Simulation summary

crystal & case & method & ground-state Bader charge of Zr [e] & final-state Bader charge of Zr, including the core-hole charge [e] \\
\hline
($\bar{1}$11)-oriented monoclinic ZrO$_{2}$ after surface hydroxylation (4.5 × 10¹⁴ OH/cm² in bridging sites) & surface Zr atom (bonded to 6 O; 1.7 Å below the surface's top heavy atom; one of 3 alike) & r2SCAN on r2SCAN+rVV10 geometries & 2.62 & 2.67 \\